Within BEEF-vdW, the point defect Si_{Ga} (site 1 of 3) in tetragonal Sr-Ir-Pt-Ga compound Sr2Ir3PtGa4 in P-4m2 (1-in-16 replacement) is found to have a density of states within about 0.4 eV of the Fermi energy of 0.390 states/eV per atom.

hexagonal Fe-Ir-Ga compound FeIrGa in P-62m was studied in r²SCAN, where its density of states within about 0.4 eV of the Fermi energy equals 0.432 states/eV per atom, its spin polarisation in the vicinity of the Fermi level equals -25.90 % and its maximum local spin moment equals 3.232 μ_B.

Within HSE06, tetragonal Ti-Co compound Ti4Co in I4/m is found to have a density of states within about 0.4 eV of the Fermi energy of 0.833 states/eV per atom.

Within vdW-DF3-opt2, tetragonal titanium niobium germanide (TiNb4Ge3) in I4/mcm is found to have a density of states within about 0.4 eV of the Fermi energy of 0.654 states/eV per atom.

Within r²SCAN, rhombohedral Nb-W-Ru-Cu compound Nb4W2RuCu in R-3m is found to have a density of states within about 0.4 eV of the Fermi energy of 0.547 states/eV per atom.

rhombohedral silver chromium tantalum sulfide (Ag2Cr3TaS8) in R-3m was studied in PBEsol, where its density of states within about 0.4 eV of the Fermi energy equals 0.280 states/eV per atom, its spin polarisation in the vicinity of the Fermi level equals 45.21 % and its maximum local spin moment equals 2.726 μ_B.

Within PBEsol, the neutral point defect Vac_{N} (site 2 of 2) in trigonal Al4N2PAs in P3m1 (simulation box of 32 atoms) is found to have a density of states within about 0.4 eV of the Fermi energy of 0.151 states/eV per atom.

Within r2SCAN+SOC, tetragonal Sc-Cu-Sn compound ScCu5Sn2 in P4/mmm is found to have a density of states within about 0.4 eV of the Fermi energy of 0.314 states/eV per atom.

PdAl3 in Pnma was studied in LDA, where its density of states within about 0.4 eV of the Fermi energy equals 0.257 states/eV per atom.

The point defect Au_{Zn} in orthorhombic Cr-Pd-Zn compound CrPd6Zn in Pmmm (1-in-4 replacement) was studied in HSE06, where its density of states within about 0.4 eV of the Fermi energy equals 0.538 states/eV per atom, its spin polarisation in the vicinity of the Fermi level equals -28.46 %, its net spin magnetisation per cell equals 3.408 μ_B and its maximum local spin moment equals 3.577 μ_B.

Within HSE06, the point defect Sn_{Fe} in cubic cobalt iron silicide (Co2FeSi) in Fm-3m (12.5% Sn doping) is found to have a density of states within about 0.4 eV of the Fermi energy of 0.116 states/eV per atom, a spin polarisation in the vicinity of the Fermi level of 98.84 %, a net spin magnetisation per cell of 44 μ_B and a maximum local spin moment of 3.320 μ_B.

Within HSE06, the point defect Zn_{Ge} (site 1 of 2) in hexagonal dinickel germanide in P-62m (1-in-9 replacement) (remark: doubtful: it relaxed to a cell whose proportions differ from the given one's by over 8%) is found to have a density of states within about 0.4 eV of the Fermi energy of 0.330 states/eV per atom.

The neutral point defect Vac_{Ag} (next to 9 Ag and 3 Cu) in rhombohedral Ag-Cu compound Ag3Cu2 in R-3m (simulation box of 35 atoms) was studied in r2SCAN+rVV10, where its density of states within about 0.4 eV of the Fermi energy equals 0.271 states/eV per atom.

Na3B20 in Cmmm was studied in r2SCAN+D3(BJ)-ATM, where its density of states within about 0.4 eV of the Fermi energy equals 0.085 states/eV per atom.

Si substituting for In (site 4 of 5) in In5GaTe4Se2 in P3m1 (1 in 15) was studied in PBEsol, where its density of states within about 0.4 eV of the Fermi energy equals 0.422 states/eV per atom.

Fe2Ru3Co4Ni in Pm was studied in LDA, where its density of states within about 0.4 eV of the Fermi energy equals 1.404 states/eV per atom, its spin polarisation in the vicinity of the Fermi level equals -4.07 % and its maximum local spin moment equals 2.228 μ_B.

The neutral point defect Vac_{Ge} (next to 1 Ni and 6 Pt) in orthorhombic ruthenium platinum nickel germanide (RuPt4NiGe4) in Amm2 (simulation box of 30 atoms) was studied in r2SCAN+rVV10, where its density of states within about 0.4 eV of the Fermi energy equals 0.413 states/eV per atom.

Within PBEsol, the neutral point defect Sc_{Ba} in cubic barium scandium lead oxide (Ba2ScPbO6) in Fm-3m (simulation box of 30 atoms) is found to have a density of states within about 0.4 eV of the Fermi energy of 0.719 states/eV per atom.

Within HSEsol, trigonal zirconium tantalum niobium telluride (Zr2TaNbTe8) in P-3m1 is found to have a density of states within about 0.4 eV of the Fermi energy of 0.392 states/eV per atom.

rhombohedral Sr-Ca-Zn-Ga compound SrCa2Zn8Ga in R-3m was studied in r²SCAN, where its density of states within about 0.4 eV of the Fermi energy equals 0.382 states/eV per atom, its maximum phonon frequency at Γ (simulation cell) equals 208.3 cm-1 and its energy relative to the composition-weighted average of SrCa2Zn9 and SrCa2Ga9 in their R-3m forms equals -16.80 meV atom⁻¹.

orthorhombic W4VGe2Si8 in Fmm2 was studied in r2SCAN+SOC, where its density of states within about 0.4 eV of the Fermi energy equals 0.230 states/eV per atom.

Mg14ZrNi in P-6m2 was studied in r²SCAN, where its density of states within about 0.4 eV of the Fermi energy equals 0.459 states/eV per atom.

Within r2SCAN+rVV10, tetragonal Cr-Pt-Pd compound CrPtPd6 in P4/mmm is found to have a density of states within about 0.4 eV of the Fermi energy of 1.241 states/eV per atom, a spin polarisation in the vicinity of the Fermi level of 40.21 % and a maximum local spin moment of 3.425 μ_B.

The point defect In_{Al} (site 1 of 3) in tetragonal Ni-Au-Al compound Ni4AuAl3 in P4/mmm (1-in-12 replacement) was studied in SG4, where its density of states within about 0.4 eV of the Fermi energy equals 0.489 states/eV per atom.

Within HSE06, a neutral Ru vacancy (4-fold site) in V2Ru3 in I4/mmm (25-atom cell) is found to have a density of states within about 0.4 eV of the Fermi energy of 0.515 states/eV per atom.

monoclinic Ir-In compound Ir2In5 in C2/c was studied in LDA, where its density of states within about 0.4 eV of the Fermi energy equals 0.292 states/eV per atom.

The neutral point defect B_{i} in hexagonal Ti-Rh-In compound Ti3Rh2In3 in P-62m (simulation box of 24 atoms) was studied in r2SCAN+SOC, where its density of states within about 0.4 eV of the Fermi energy equals 0.624 states/eV per atom.

The neutral point defect Vac_{Au} (site 2 of 3) in monoclinic Au-Sn compound AuSn3 in C2 (simulation box of 32 atoms) was studied in HISS, where its density of states within about 0.4 eV of the Fermi energy equals 0.367 states/eV per atom.

Within EV93, In substituting for Sn (site 6 of 7) in Sn7Ge2Si5 in Imm2 (1 in 14) is found to have a density of states within about 0.4 eV of the Fermi energy of 0.118 states/eV per atom.

The neutral point defect Vac_{Cu} (site 4 of 5) in tetragonal Ni-Ag-Cu compound NiAgCu5 in I4mm (simulation box of 35 atoms) was studied in HSE06, where its density of states within about 0.4 eV of the Fermi energy equals 0.298 states/eV per atom.

The point defect W_{Sn} in gray tin (tin) (1-in-32 replacement) was studied in HSE06 (remark: doubtful: a missing or small moment may come from starting with too little spin, or none), where its density of states within about 0.4 eV of the Fermi energy equals 0.211 states/eV per atom.

Within r²SCAN, orthorhombic Co-Ag compound Co3Ag in Pmmn is found to have a density of states within about 0.4 eV of the Fermi energy of 0.728 states/eV per atom, a spin polarisation in the vicinity of the Fermi level of -62.69 %, a G_H of 47.97 GPa, a Young's modulus E in the Hill approximation of 128.4 GPa, a maximum local spin moment of 2.013 μ_B and a ν (Hill average) of 0.338.